BaLa2FeS5 (I4/mcm), neutral La vacancy, 36-atom cell by r²SCAN+rVV10 => net spin magnetization integrated over the cell 19 Bohr magnetons, largest on-site spin moment 3.552 Bohr magnetons
ordered Mg<sub>1.5</sub>Zn<sub>1.5</sub>La (R3m, #160), neutral La antisite on the Mg site (next to 4 La, 4 Mg and 6 Zn), 32-atom cell by PBEsol+D3(BJ) => electronic density of states near the Fermi level (within about 0.4 eV) 0.528 states/eV per atom
PtTa2S4Se2, Cl substituting for Se in a sheet, 1 in 10 by GAM => electronic density of states near the Fermi level (within about 0.4 eV) 0.145 states/eV per atom
MgHg<sub>2</sub>O<sub>3</sub> (P1, #1) by LDA (remark: doubtful: it includes the strain energy of another functional's geometry) => formation energy -1.33 eV per atom
ordered W<sub>0.75</sub>Mo<sub>0.25</sub>C (P-6m2, #187) by HSE06 => calculated energy gap 0.00 eV
Li<sub>4</sub>Sr<sub>4</sub>BiSb<sub>3</sub> (I4mm, #107) by PBEsol (remark: doubtful) => hole effective mass (harmonic mean over directions) 0.239 mₑ
EuCuOSe (P4/nmm), Zr substituting for Eu, 1 in 8 by HSE06 => net spin magnetization integrated over the cell 43 Bohr magnetons, largest on-site spin moment 6.018 Bohr magnetons
La<sub>4</sub>CoBi<sub>2</sub> (I4/mmm, #139), (100) surface plane, 5.0 Å film by PBEsol => γ<sub>surf</sub> 0.75 J/m^2
ordered GaP<sub>0.8</sub>Sb<sub>0.2</sub> (Cm, #8), neutral Ga vacancy (site 5 of 5), 30-atom cell by TASK => calculated widest DOS gap near the Fermi level E<sub>F</sub> 1.539 eV, calculated HOMO-LUMO gap 0.000 eV
Sn<sub>2</sub>Ge<sub>3</sub>SSe<sub>4</sub> (Cm, #8), neutral Ge vacancy (site 2 of 3), 30-atom cell, from the pure elements by LDA (remark: doubtful: it includes the strain energy of another functional's geometry) => defect formation enthalpy ΔH<sub>f</sub> 0.63 eV
dihafnium sulfide (P-3m1, #164), (11-20) surface plane, 10.3 Å film by r2SCAN => γ<sub>surf</sub> 1.90 J/m^2
La<sub>3</sub>Au<sub>3</sub>Zn<sub>8</sub> (P-1, #2), neutral Au self-interstitial, 28-atom cell, from the pure elements by vdW-DF-cx (remark: doubtful: it includes the strain energy of another functional's geometry) => defect formation enthalpy ΔH<sub>f</sub> 0.75 eV
magnesium hafnate (R-3, #148), neutral Mg vacancy, 70-atom cell by r²SCAN+D3(BJ)-ATM => net spin magnetization integrated over the cell 2 Bohr magnetons, largest on-site spin moment 0.388 Bohr magnetons
spinel CdIn2O4 (Fd-3m), Co substituting for In, 12.5% Co by evGW0@r²SCAN => calculated widest DOS gap near the Fermi level E<sub>F</sub> 1.152 eV, calculated HOMO-LUMO gap 1.152 eV
Zr<sub>4</sub>AuAs (P4/mcc, #124) by r2SCAN => electronic density of states near the Fermi level (within about 0.4 eV) 0.737 states/eV per atom
Cd<sub>3</sub>Zn<sub>3</sub>S<sub>4</sub>Se<sub>2</sub> (C2, #5) by Stillinger-Weber (force field) => cell volume per atom 23.2 Å³/atom
manganese mononitride (I4/m, #87), (100) surface plane, 11.1 Å film by PBEsol => net spin moment 0.21 μ_B/atom
AgCuZn<sub>2</sub> (I-4m2, #119), (100) surface plane, 7.4 Å film by HSE06 => electronic density of states near the Fermi level (within about 0.2 eV) 0.259 states/eV per atom
Ti5Cr3N8 (P4mm) by MACE-MPA-0 (machine-learned potential) => shear modulus (VRH average) 112.6 GPa, VRH Young's modulus 287.3 GPa, C<sub>11</sub> 399.1 GPa, C<sub>12</sub> 203.4 GPa, C<sub>13</sub> 87.27 GPa, C<sub>33</sub> 383.6 GPa
Tl<sub>3</sub>OAt (P6<sub>3</sub>/mmc, #194), neutral At vacancy, 30-atom cell, from the pure elements by PBEsol => defect formation enthalpy ΔH<sub>f</sub> 2.29 eV
Ba<sub>2</sub>Au<sub>2</sub>SnAs (P-6m2, #187), substitutional Ga on the As site, 1 in 4 by r2SCAN => cell parameter a 4.677 Å, unit-cell edge length c 9.480 Å, mean dopant–neighbour distance over the 3 closest atoms 2.567 Å, change in average atomic volume 0.160 %
Zr<sub>4</sub>NiCu (P4/mcc, #124) by PBEsol => bulk modulus 123 GPa
Ti<sub>6</sub>PtTe<sub>2</sub> (P-62m, #189), (10-10) surface plane, 18.7 Å film by r2SCAN => electronic density of states near the Fermi level (within about 0.2 eV) 0.962 states/eV per atom
BaCaSrFeO<sub>6</sub> (I-4, #82) by PBEsol (remark: doubtful) => net spin moment 0.40 μ_B/atom